Computed values

* CdHg2In3Sb3S3 (space group Cm, No. 8): HSE06 (remark: doubtful: the k-mesh, or the interpolation on it, may be too coarse) hole effective mass m_h* harmonically averaged over directions 0.114 mₑ